Calculated properties

DFT-r2SCAN run on HfTa3Co2 in Fmm2 finished: resistivity–mean free path product along the worst axis = 17.9 ×10⁻¹⁶ Ω m²
DFT-r2SCAN run on MgRuGa in Pmmm finished: resistivity–mean free path product along the worst axis = 23.2 ×10⁻¹⁶ Ω m²
DFT-r2SCAN run on Sc₄Pd₃Ag in P4/mmm finished: resistivity–mean free path product along the worst axis = 16.1 ×10⁻¹⁶ Ω m²
r²SCAN+rVV10 run on Th₄GeAsSe₂ in P2/m finished: resistivity–mean free path product along the worst axis = 14.7 ×10⁻¹⁶ Ω m²
DFT-r2SCAN run on Hf6NbSn2 in P-62m finished: resistivity–mean free path product along the worst axis = 52.1 ×10⁻¹⁶ Ω m²
DFT-r2SCAN run on Ca10Pt7Ge3 in P63/mcm finished: resistivity–mean free path product along the worst axis = 125 ×10⁻¹⁶ Ω m²
DFT-r2SCAN run on RuRh5Pt6 in Immm finished: resistivity–mean free path product along the worst axis = 7.88 ×10⁻¹⁶ Ω m²
DFT-r2SCAN run on LaAg₃Au in I4mm finished: resistivity–mean free path product along the worst axis = 19.8 ×10⁻¹⁶ Ω m²
DFT-r2SCAN run on Sr3Ir2Ge3 in Cmcm finished: resistivity–mean free path product along the worst axis = 84.6 ×10⁻¹⁶ Ω m²
DFT-r2SCAN run on La2Ni3IrSi4 in P4mm finished: resistivity–mean free path product along the worst axis = 42.7 ×10⁻¹⁶ Ω m²
DFT-r2SCAN run on CaPd4Al6 in P-6m2 finished: resistivity–mean free path product along the worst axis = 21.5 ×10⁻¹⁶ Ω m²
DFT-r2SCAN run on HfCo5Al4 in P4/mmm finished: resistivity–mean free path product along the worst axis = 29.5 ×10⁻¹⁶ Ω m²